Simulation summary

Q: What does HSE06 (partly with r2SCAN force constants) + T-matrix and Boltzmann transport give for a substitutional potassium impurity at the zinc site in zinc oxide (charge -1, no free-carrier scattering, 1e20 defects/cm³, averaged over directions) (remark: the same calculation in r2SCAN missed its lab check on dopants that give free carriers; the defect's scattering is probably a little low)?
A: The reduction of the lattice thermal conductivity at 300 K is 36 % and the added thermal resistivity at 300 K is 10 m K/kW.

Task: estimate the r2SCAN + T-matrix and Boltzmann transport result for a S-on-Ge substitution (S_{Ge}) in zinc-blende Ge0.5Si0.5 (#216) (ordered model, neutral, 1e20 defects/cm³) (remark: this method missed its lab check; rough, as its electronic state depends on the k-points; the real, disordered material conducts heat much less well; rough, as a distortion around the defect is nearly unstable; sensitive to a small gap between the defect's levels).
Answer: reduction of the lattice thermal conductivity at 300 K 82 % and added thermal resistivity at 300 K 35 m K/kW

Task: estimate the HSE06 (partly with r2SCAN force constants) + T-matrix and Boltzmann transport result for a Nb-on-Si substitution (Nb_{Si}) in 4H-carborundum (4H polytype, quasi-cubic (k) Si site, neutral, 1 unpaired electron, 1e20 defects/cm³, averaged over directions) (remark: the same calculation in r2SCAN missed its lab check; leaves out scattering by the defect's spin or reorientation; rough, as its electronic state depends on the k-points; the force constants are rough).
Answer: reduction of the lattice thermal conductivity at 300 K 73 % and added thermal resistivity at 300 K 5.6 m K/kW

Q: What does r2SCAN + T-matrix and Boltzmann transport give for interstitial Fe in wurtzite GaN (P63mc) (charge +3, 5 unpaired electrons, no free-carrier scattering, 1e20 defects/cm³, averaged over directions) (remark: this method missed its lab check on dopants that give free carriers; the defect's scattering is probably a little low; leaves out scattering by the defect's spin or reorientation)?
A: The reduction of the lattice thermal conductivity at 300 K is 59 % and the added thermal resistivity at 300 K is 6.1 m K/kW.

Task: estimate the PBEsol (partly with r2SCAN force constants) + T-matrix and Boltzmann transport result for the Al interstitial (Al_{i}) in alpha-gallia (#167) (charge +3, no free-carrier scattering, 1e20 defects/cm³, averaged over directions) (remark: the same calculation in r2SCAN missed its lab check on dopants that give free carriers; the defect's scattering is probably a little low).
Answer: reduction of the lattice thermal conductivity at 300 K 26 % and added thermal resistivity at 300 K 23 m K/kW